DFT results

Crystal, Symmetry, System, Method, Remark, Result
NaCo5S8, "C2/m, #12", -, r²SCAN shifted to the HSE06 gap, -, static index of refraction (electronic only) 3.82; ion-clamped dielectric constant 14.6; refractive index at 589 nm 4.40; birefringence in the long-wavelength limit 0.432; 589 nm birefringence 1.137; energy at which direct absorption first reaches 1 per micrometre 1.52 eV
Tl3Ce3NpS8, R-3m, -, r²SCAN+rVV10, -, absolute difference between majority- and minority-spin VBM energies 0.09 eV; CBM offset between the two spin channels 0.62 eV
Y2Ni3GaGe4, P-4m2, -, r²SCAN, -, V/N 16.3 Å3/atom
HfPd6Ge, "Cmmm, #65", -, r²SCAN, -, imaginary part of the interband dielectric function at 3 eV 19; imaginary part of the interband dielectric function at 5 eV 7.6
HoCuGe, "P6_3mc, #186", -, r²SCAN, -, imaginary part of the interband dielectric function at 3 eV 9.1; imaginary part of the interband dielectric function at 5 eV 11
Fe2CoPt5, "Pbam, #55", -, r²SCAN, -, ⟨q_Bader⟩(Fe) 0.96 e; ⟨q_Bader⟩(Co) 0.50 e; ⟨q_Bader⟩(Pt) -0.48 e
ErH3, P-3c1, -, r²SCAN, -, "interband absorption onset energy 2.10 eV; absorptance averaged over the solar spectrum in the opaque limit 77 %; T_vis of a 10 nm film 74 %; hyperbolic spectral bandwidth Δ(ħω) 0.00 eV; mean ε2 over 800–2500 nm (interband only, no Drude term) 0.00"
YPd8Pt4, "I4/mmm, #139", -, r²SCAN, -, ⟨q_Bader⟩(Y) 1.96 e; ⟨q_Bader⟩(Pd) -0.08 e; ⟨q_Bader⟩(Pt) -0.33 e
LaPdP, "I4_1md, #109", -, r²SCAN, -, heat of formation -1.42 eV atom⁻¹
BaPd2Sn2, P21/m, 119Sn Mössbauer spectrum, r²SCAN, -, mean isomer shift δ with respect to CaSnO3 or SnO2 1.98 mm/s
MnPaGe2O8, "I-4m2, #119", -, r²SCAN+U, -, ε′(633 nm) 3.1; ε_2 at 633 nm 0.91
Sr2YBiCu2O7, "Ima2, #46", -, r²SCAN+U, -, Y 4d PDOS per atom integrated over occupied states 1.2; Y 4d-band center vs. VBM (occupied states) -3.65 eV; Bi 6s PDOS per atom integrated over occupied states 1.6; Bi 6s-band center vs. VBM (occupied states) -9.20 eV; Bi 6p PDOS per atom integrated over occupied states 1.5; Bi 6p-band center vs. VBM (occupied states) -4.02 eV
HfTaNb3, "Cmcm, #63", -, r²SCAN, -, ⟨q_Bader⟩(Hf) 0.62 e; ⟨q_Bader⟩(Ta) -0.13 e; ⟨q_Bader⟩(Nb) -0.16 e
LaY4As5, "C2/m, #12", -, r²SCAN+rVV10, -, partial DOS of La 5d states at E_F per eV and La atom 0.083; partial DOS of La 4f states at E_F per eV and La atom 0.021; partial DOS of Y 4d states at E_F per eV and Y atom 0.068; partial DOS of As 4s states at E_F per eV and As atom 0.00; partial DOS of As 4p states at E_F per eV and As atom 0.067
Sr2TmNbO6, "Imm2, #44", -, r²SCAN, 4f levels left out, "computed smallest direct band-gap energy E_g,dir 3.55 eV"
Na3MnNp2Te6, "C2/m, #12", -, r²SCAN+rVV10, -, plasma frequency 1.06 eV; RMS Fermi velocity 2.48 ×10⁵ m/s; bulk resistivity × electron mean free path 123 ×10⁻¹⁶ Ω m²; minimum plasma frequency 0.33 eV; largest intraband plasma frequency 1.33 eV; product of bulk resistivity and mean free path (ρ_0λ) along the optimal axis 77.2 ×10⁻¹⁶ Ω m²
C13H9BrN2, "P-1, #2", -, r²SCAN+rVV10 shifted to the HSE06 gap, -, static index of refraction (electronic only) 2.03; ion-clamped dielectric constant 4.14; refractive index at 589 nm 2.44; birefringence in the long-wavelength limit 0.915; 589 nm birefringence 1.732; energy at which direct absorption first reaches 1 per micrometre 2.31 eV
Sc4PdZn2Ga, "R-3m, #166", -, r²SCAN, -, density of states at the Fermi energy 0.57 per eV per atom
Y3Ag3SbS8, "R-3m, #166", -, r²SCAN, -, "S 3p PDOS per atom integrated over occupied states 4.8; sulfur 3p band centre (filled states only, Fermi level at zero) -3.00 eV"
NbVCo2, "P4/mmm, #123", -, r²SCAN, -, density of states at the Fermi energy 0.46 per eV per atom
SrAg5F8, I-4m2, -, r²SCAN shifted to the HSE06 gap, -, static index of refraction (electronic only) 2.61; ion-clamped dielectric constant 6.81; refractive index at 589 nm 1.06; birefringence in the long-wavelength limit 0.985; 589 nm birefringence 0.871; energy at which direct absorption first reaches 1 per micrometre 1.02 eV
Nb6O13, "C2/m, #12", -, r²SCAN, -, plasma frequency 0.98 eV; RMS Fermi velocity 1.21 ×10⁵ m/s; bulk resistivity × electron mean free path 71.1 ×10⁻¹⁶ Ω m²; minimum plasma frequency 0.54 eV; largest intraband plasma frequency 1.27 eV; product of bulk resistivity and mean free path (ρ_0λ) along the optimal axis 50.3 ×10⁻¹⁶ Ω m²
CaPtCl6, "C2/c, #15", -, r²SCAN+rVV10, -, spin-orbit-corrected cohesive energy E_coh 3.41 eV atom⁻¹
Pd2SnTe, "P-6m2, #187", -, r²SCAN, -, bare Drude plasma energy 4.90 eV; minimum unscreened plasma energy over polarizations 4.45 eV; lowest plasmon excitation energy 15.54 eV; plasmonic FOM (−Re ε/Im ε) at 633 nm 0.39; absorptance averaged over the solar spectrum in the opaque limit 39 %; T_vis of a 10 nm film 26 %